DFT results

a-Si3N4 with 4.3 NH2/nm² and 4.3 NH/nm², reaction [C6H5O]* + MoO2Cl2 → Cl* + [C6H5O]MoO2Cl at a full inhibitor layer of phenol (bound by phenol → C6H5O* + H*; 1.7 per nm²), less one molecule per cell,, 1.16 nm² cell / optB88-vdW//r2SCAN+rVV10 (remark: not checked against measurements; its edge-sharing tetrahedra may be unusually reactive; one patch of a glass that a learned potential made; the slab has a lower form) / transition-state energy relative to the separated reactants 0.50 eV / activation barrier from the adsorbed state 1.98 eV / reaction energy with the products still adsorbed, referenced to the separated reactants -0.60 eV / ΔE, separated reactants → separated products 0.35 eV
gaseous Zr(MeCp)⁺, triplet, cation of: (methylcyclopentadienyl)zirconium / ωB97M-V//ωB97X-D3(BJ) (remark: the singlet is spin-contaminated, so the true gap is probably about twice this) / singlet–triplet electronic energy gap (ES − ET) 0.13 eV
low-cristobalite SiO2 (101) facet terminated by single silanols at 4.9/nm², S atom (in C7H12HfNS; bonded to H and Hf; accepting an H bond from O, donating an H bond to O) of the adsorbed product of the step O-Hf(C5H5)(NMe2)2* + H2S → O-Hf(C5H5)(NMe2)(SH)* + HNMe2 (earlier: HfCp(NMe2)3 binds at O-H and loses NMe2 as HNMe2), coverage 0.61 per nm² / PBEsol ΔSCF on r2SCAN+rVV10 geometries (remark: its lab check passed, but had no case like this; the product may have lower forms) / binding energy Eb of the sulfur 2p3/2 level with respect to the vacuum level of the surface without adsorbates (calibrated to one measured line) 167.91 eV
H_i defect in amorphous In-Ga-Zn oxide, cation ratio In:Ga:Zn = 10:1:1, 177-atom sample no. 3 / r2SCAN + transition-state theory (remark: a learned potential made the glass; the activation energy is too high, to judge by measurements) / log10 of the defect diffusion coefficient in cm²/s for charge state +1 at 100 °C -17.5 / log10 of the defect diffusion coefficient in cm²/s for charge state +1 at 200 °C -14.0 / log10 of the defect diffusion coefficient in cm²/s for charge state +1 at 300 °C -11.8 / log10 of the defect diffusion coefficient in cm²/s for charge state +1 at 400 °C -10.3
isolated Mo atom dissolved in a-SiOC (9% C, no H), charge 0, mean over cells' lowest sites / r2SCAN+rVV10 on r2SCAN geometries (remark: not checked against measurements; the glass is a bond-switching model) / solution energy with bulk molybdenum as the reference state 3.51 eV / dissolution energy with respect to a free Mo atom -2.48 eV
NbSi2 (P6222), randomly placed Nb vacancies, 3.2 per 100 lattice sites, or 10% of the Nb sites, atoms at rest, averaged over directions / LDA + Kubo-Greenwood on PBEsol geometries (remark: not checked against measurements) / ρ_res 173 micro-ohm cm / concentration-normalised residual resistivity of the defects 54 μΩ cm per % of sites
nitrogen substituting for oxygen in amorphous indium gallium zinc oxide (In:Ga:Zn = 1:2:1), at an O site originally bonded to Zn at 1.99 Å, In at 2.16 Å, Ga at 2.18 Å, In at 2.23 Å, Fermi level at the conduction band minimum, against ½N2 and ½O2 / HSE06 (remark: a learned potential made the glass; not checked against measurements, and a related check on crystals missed; one site in one model) / ΔEf (charge +1) 6.57 eV / ΔEf (charge -1) 3.93 eV
one hydrogen atom introduced into the amorphous Ni50Zr50 structure, mean over cells, without zero-point energy / r2SCAN (remark: this method missed its lab check on diffusion barriers; for H in metallic glasses such barriers are mostly above the measured ones; a learned potential made the glass) / Ea for permeation from H2(g) per atom -0.17 eV